compound, space group, system, theory, remark, result
orthorhombic sodium tetrachlorogallate, P212121, -, r²SCAN+rVV10, -, energy above hull 0.0 meV/atom; cohesive energy 3.26 eV/atom; density 2.61 g/cm³
monoclinic RuPS, P21/c, -, r²SCAN + SOC, "The undoped crystal's own electrons and holes change the coefficient by 10 μV/K or more up to 10¹⁸ per cm³ at 600 K and up to 10¹⁹ at 900 K, and the second set's often at heavier doping and lower temperature too. Those values hang on the gap, and on giving electrons and holes the same relaxation time. r2SCAN usually makes a gap too narrow. HSE06 gives these bands a gap of 1.23 eV", "undoped Seebeck coefficient (best conducting, 600 K) 187 μV/K; undoped Seebeck coefficient (best conducting, 900 K) 46 μV/K; undoped Seebeck coefficient (second, 600 K) 331 μV/K; undoped Seebeck coefficient (second, 900 K) 338 μV/K; undoped Seebeck coefficient (third, 600 K) -234 μV/K; undoped Seebeck coefficient (third, 900 K) -121 μV/K"
KHgSb, P63/mmc, holes, HSE06 + SOC, -, Seebeck coefficient at 900 K (doping 1e+18 per cm³) -118 μV/K; Seebeck coefficient at 900 K (doping 1e+19 per cm³) -12 μV/K; Seebeck coefficient at 900 K (doping 1e+20 per cm³) 220 μV/K; Seebeck coefficient at 900 K (doping 1e+21 per cm³) 85 μV/K
Ruddlesden-Popper Sr2TiO4, I4/mmm, holes, HSE06 + SOC, -, Seebeck coefficient at 900 K (doping 1e+18 per cm³) 843 μV/K; Seebeck coefficient at 900 K (doping 1e+19 per cm³) 645 μV/K; Seebeck coefficient at 900 K (doping 1e+20 per cm³) 447 μV/K; Seebeck coefficient at 900 K (doping 1e+21 per cm³) 256 μV/K